At the r²SCAN on r²SCAN+rVV10 geometries level, a surface Ru atom (bonded to H, O and 9 Ru; 1.1 Å below the adsorbate-free surface's top heavy atom; one of 4 alike) beside the adsorbed product of the step H2 → H* + H* (H2 dissociates at a bond to H) on Ru(0001)-(2×2) with 0.25 ML of O in hcp sites (surface coverage 0.99 nm⁻²) (remark: the product may have lower forms) shows a Q_Bader of Ru (ground state) of 0.28 e and a Bader charge of Ru with the core hole (hole charge included) of -0.04 e.
According to r²SCAN on r²SCAN+rVV10 geometries, a surface Ru atom (bonded to 6 Al and 4 Ru, and to N of the adsorbate; 0.1 Å above the adsorbate-free surface's top heavy atom; one of 2 alike) beside intact adsorbed benzotriazole on bare, unpassivated (110) RuAl (surface coverage 1.00 nm⁻²) has a Q_Bader of Ru (ground state) of -1.39 e and a Bader charge of Ru with the core hole (hole charge included) of -1.29 e.